Simulation summary

formula & space group & case & functional & calculated direct gap E$_{g}$,dir [eV] & experiment \\
\hline
AlB$_{5}$N$_{6}$ & Cm & at 8 GPa & DFT (LDA) & 5.505 & - \\
beta-Si3N4 & P63/m & +1% uniaxial strain along [0001], other dimensions held & DFT-r2SCAN & 5.051 & unstrained Si3N4 (c (cubic), Fd-3m): band gap = 4.8 eV \\